Crystal & System & Functional & Remark & Bader charge of Rh (ground state) [e] & Bader charge of Rh (with the core hole, counting its charge) [e] \\
\hline
bare Rh(111) & surface Rh atom (bonded to 9 Rh, and to Ta of the adsorbate; 0.2 Å above the adsorbate-free surface's top heavy atom) beside reacted Ta(NMe2)5 (split into C8H24N4Ta (on Rh) and C2H6N (on Rh)), coverage 1.01 per nm² & r2SCAN on r2SCAN+rVV10 geometries & other products may be lower & -0.38 & -0.44 \\